Calculations on In1 O3 Sc1 in #161 with PBE yield a lattice parameter along the a axis of 5.467 Å, a c-axis length of 14.64 Å, a crystallographic density Dx of 5.464 g/cm^3, a ⟨dNN⟩ of 2.095 Å and an In–neighbour distance averaged over the 6 closest atoms of 2.226 Å.

Calculations on a (110) film of Fe (about 10 Å thick, with Ru for the outermost Fe) with PBEsol yield a magnetization M of 1.5 μB/atom.

Calculations on a (001)-cut slab of Co1 Fe1 (≈8-Å-thick layer, film plane {110} in the underlying cubic frame, outermost Fe exchanged for Ru) with r2SCAN yield a density of states within about 0.2 eV of the Fermi energy of 1.234 states/eV per atom, a degree of spin polarisation around EF of -35.25 % and a maximum site-projected spin moment of 2.037 Bohr magnetons.

Calculations on F substituting for O (site 2 of 2) in SrBaNb2O6 in P4/mmm (16.7% F) with LDA yield a lattice parameter along the a axis of 5.708 Å, a c-axis length of 4.077 Å, an average nearest-neighbor distance at the 2-coordinate dopant site of 2.039 Å and a per-atom volume change ΔV/V0 of 2.161 %.

With vdW-DF-cx, we obtain for the (10-10) surface of wurtzite AlP in P63mc (10.1 Å film) an EA of 4.0 eV.

Calculations on a sheet of HfZrO4 with optB88-vdW yield a VBM depth below vacuum of 7.9 eV.

Calculations on β-germanium nitride(0001) (6.2 Å thick layer) with PBE (remark: doubtful: it includes the strain energy of another functional's geometry) yield a surface energy γ of 1.9 J/m^2.

With SevenNet-0+D3(BJ) (machine-learned potential), we obtain for a sheet of Sn3Se4S2 in P-1 (1 layer) a cleavage energy Ecl of 0.3 J/m^2.

With PBEsol, we obtain for the (110) surface of AgCdSb in F-43m (4.6 Å film) a surface energy γ of 0.6 J/m^2.

With PBE, we obtain for Pt3 S2 Se4 in #12 (remark: doubtful) a density of states within about 0.2 eV of the Fermi energy of 0.153 states/eV per atom.

With PBEsol, we obtain for the (100) surface of MnFeCo in I4mm (5.6 Å film) a theoretical band-gap energy of 0.0 eV.

With SevenNet-l3i5 (machine-learned potential), we obtain for Ge2 Hf1 Sc2 Sr1 in #107 a softest optical mode frequency at q = 0 (negative if unstable) of 71.34 cm^-1.

Experiment gives TiO2 (anatase, I41/amd) a smallest direct gap of 3.5 eV. With vdW-DF-cx, we obtain for TiO2(B) in C2/m a theoretical Eg (direct) of 2.985 eV.

With PBE, we obtain for the (001) surface of LaNbO4 in I41/a (11.7 Å film) an EA of 3.0 eV.

Calculations on Hf3SnSi2Ge2O16 in Pmm2 with MACE-MPA-0 (machine-learned potential) yield a VRH shear modulus G of 112.3 GPa, a polycrystalline Young's modulus (Hill) of 286.5 GPa, a largest normal-mode wavenumber at the simulation cell's Brillouin-zone center of 808.8 cm^-1 and a ΔH_mix relative to Sn₂SiGeO₈ (Immm) and Hf₂SiGeO₈ (Immm) of 1.193 meV atom⁻¹.

With PET-OMat-S (machine-learned potential), we obtain for Al1 As3 In2(112̄0) in #156 (4.2 Å thick layer) a surface energy γ of 0.4 J/m^2.

Calculations on Au3 Cu1 Mg4 Sn4 in #215 with PBE yield a formation energy per atom of -0.4 eV per atom.

Calculations on Pd substituting for Ni in Heusler MnNi₂Sb in #225 (on 1 of 16 sublattice sites) with MACE-MPA-0 (machine-learned potential) yield a substitution energy E_sub of -0.2 eV.

With HSE06@PBE, we obtain for Cd1 S3 Se1 Zn3 in #8 a theoretical band-gap energy of 2.4 eV.

Calculations on Pb substituting for Y in Mg1 S4 Y2 in #141 (on 1 of 8 sublattice sites) with PET-OMat-S+D3(BJ) (machine-learned potential) yield a substitution energy E_sub of 5.0 eV.

With r2SCAN, we obtain for a neutral Cu interstitial in TaMoSe3Te in P3m1 (24-atom cell, from the pure elements) (remark: doubtful: it includes the strain energy of another functional's geometry) a ΔEf of 0.7 eV.

With vdW-DF-cx, we obtain for Hf4 S12 Sn1 Ti1 in #2 a ΔH_mix relative to Hf₂SnS₆ (C2/m) and Hf₂TiS₆ (C2/m) of 14.48 meV atom⁻¹.

With LDA, we obtain for C1 Ge4 Si3(010) in #8 (3.8 Å thick layer) (remark: doubtful: it includes the strain energy of another functional's geometry) a surface energy γ of 0.8 J/m^2.

With HSE06@PBE, we obtain for a 2D slab of Bi1 Sb1 Se3 a VBM depth below vacuum of 6.0 eV.

With MACE-MPA-0 (machine-learned potential), we obtain for P substituting for Se (site 1 of 2) in alpha-gold monoselenide in #12 (on 1 of 12 sublattice sites) (remark: doubtful: it includes the strain energy of another functional's geometry) a substitution energy E_sub of 0.6 eV.

With PBEsol, we obtain for Au1 Cu1 Sn2(112̄0) in #187 (4.3 Å thick layer) a workfunction of 4.4 eV.

Calculations on N4 S1 Se3 Ta4 in #107 with PET-OMat-S (machine-learned potential) yield a volume of 14 Å3/atom.

With PET-MAD-S 1.6 (machine-learned potential), we obtain for As1 In2 P1(112̄0) in #156 (6.3 Å thick layer) a surface energy γ of 0.6 J/m^2.

With r2SCAN, we obtain for rhombohedral nickel(II) sulfide(112̄0) (18.8 Å thick layer) a surface energy γ of 0.7 J/m^2.

With r2SCAN, we obtain for Al substituting for Sn in ilmenite magnesium metastannate (dopant: Al, 12.5%) a lattice parameter along the a axis of 5.227 Å, a c-axis length of 14.06 Å, an average nearest-neighbor distance at the 6-coordinate dopant site of 1.943 Å and a per-atom volume change ΔV/V0 of -1.753 %.

With PBE, we obtain for the (100) surface of FeB-type TiSi in Pnma (9.8 Å film) a ⟨dNN⟩ of 2.465 Å, a film thickness measured between the outermost atomic centers of 8.170 Å and a separation of the closest pair of atoms of 2.387 Å.

With BLYP, we obtain for Cu1 Pd1 Sn8 in #21 a volume of 28 Å3/atom.